DFT results

With DD-PBE0 on HSE06 geometries, we obtain for the Sr-vacancy pair (Sr_Hf–Vac_O) in orthorhombic HfO₂ (hafnium(IV) oxide) [Pca2₁, No. 29] (charge +1, spin 1/2, on the O site with 3 Hf at a mean 2.10 Å, about C1 symmetry, nucleus: Hf with 7 O at 2.07 to 2.23 Å, 2.07 Å from the atom with the most spin) (remark: this charge is never the stable one; the electron may be partly the host's own; the isotropic part lacks core polarization) an isotropic ¹⁷⁷Hf hyperfine coupling a of -12.2 MHz and an axial ¹⁷⁷Hf hyperfine coupling b (A∥ = a + 2b) of -0.66 MHz.